Calculated properties

Al on the Hf sublattice paired with a missing O atom at the 180° ferroelectric domain wall on (010) in polar orthorhombic (Pca2₁) Hf0.5Zr0.5O2 (wall migration path with O inside its original cation tetrahedron, cation layers stacked alternately along c, same tetragonal pattern and aligned polar layers across the wall, defect (q = +1) on nonpolar parent sites (0, 0, 0) and (-0.25, -0.25, 0.25), O site of coordination number 3, one defect for every 53 Å² of wall) was studied in r²SCAN+rVV10 (remark: not checked against measurements), where its domain-wall propagation barrier in the absence of the defect, at equal wall area equals 0.141 eV.
Within ωB97X-D3(BJ), gaseous YBr2(NH2) (name: amidodibromoyttrium) is found to have an yttrium–bromine distance (centre to ligand) of 2.605 Å, a distance between the yttrium and nitrogen atoms of 2.101 Å, an angle between two Y–Br bonds of 128 ° and a bond angle ∠(Br–Y–N) of 116 °.
Within transition-state theory on HSE06-D3(BJ)//r²SCAN+rVV10, dichlorobis(cyclopentadienyl)hafnium adsorbed on a-Al2O3 slab with 7.2 surface OH per nm² (1.11 nm² periodic slab model) (remark: not checked against measurements; one patch of a glass that a learned potential made; the slab has a lower form) is found to have an Arrhenius activation energy E_a,des for desorption of the intact molecule, T = 250 °C of 1.41 eV, a log10 of the first-order rate constant for molecular desorption in s⁻¹ at 150 °C of 1.7, a log10 of the first-order rate constant for molecular desorption in s⁻¹ at 250 °C of 4.9, a log10 of the first-order rate constant for molecular desorption in s⁻¹ at 350 °C of 7.1 and a log10 of the first-order rate constant for molecular desorption in s⁻¹ at 450 °C of 8.6.
Within ωB97X-D3(BJ), gaseous GeMe3(CH2tBu) (name: trimethyl(neopentyl)germane) is found to have a net atomic charge of germanium in the Hirshfeld scheme of 0.39 e, a Hirshfeld partial charge on each Me ligand of -0.11 e and a Hirshfeld charge on the neopentyl ligand of -0.08 e.
An O atom (bonded to 1 In and 3 Zn; 2.93 Å from the defect) at an O vacancy holding one H (charge -1; as H on metal; the missing O was bonded to 2 Ga and 1 Zn; nearest metals Zn at 1.6 Å, Ga at 1.8 Å, Ga at 1.9 Å, Zn at 3.2 Å and In at 3.3 Å) in amorphous InGaZnO4 was studied in LAK on r²SCAN geometries (remark: such values missed their lab check; a learned potential made the glass; it may ionize in a larger cell; metals trap two of the electrons, and in HSE06 such forms are almost never as stable as charge +1), where its ¹⁷O quadrupole coupling C_Q (eQV_zz/h) equals -1.81 MHz.
the reaction SiHI* → SiI* + H* on Si-terminated TaSi2(10-12) was studied in harmonic transition-state theory on RPBE//rev-vdW-DF2, where its base-10 logarithm of the forward reaction rate constant in s⁻¹ at 200 °C equals 13.0, its base-10 logarithm of the forward reaction rate constant in s⁻¹ at 300 °C equals 13.1, its base-10 logarithm of the forward reaction rate constant in s⁻¹ at 400 °C equals 13.1 and its log₁₀(k_−1/s⁻¹), reverse step, per site with θ = 1 for each reacting adsorbate, T = 300 °C equals 10.7.
Within ωB97M-V//PBE0-D3(BJ), the gas-phase reaction MoCl4(PMe3)2 + SiH4 → MoHCl3(PMe3)2 + SiH3Cl (remark: not checked against measurements) is found to have a ΔH_rxn at 298 K of 9.0 kJ/mol, a Gibbs free energy of reaction at 298 K and 1 bar of 6 kJ/mol, a Gibbs free energy of reaction at 500 K and 1 bar of 4 kJ/mol and a Gibbs free energy of reaction at 700 K and 1 bar of 1 kJ/mol.
An In atom (bonded to 5 O; to 6 O without the defect; 3.35 Å from the defect) at interstitial H (charge -1; as a hydroxyl; nearest metals In at 2.5 Å, In at 2.8 Å, In at 2.8 Å, In at 3.1 Å and In at 3.4 Å) in In-Zn-O in the amorphous phase (In:Zn at. ratio 2:1) was studied in HSE06 on r²SCAN geometries (remark: such values missed their lab check, which had only other elements; a learned potential made the glass; metals trap two of the electrons, and in HSE06 such forms are almost never as stable as charge +1; includes a lasting rearrangement of the glass), where its ¹¹⁵In C_Q equals 235 MHz.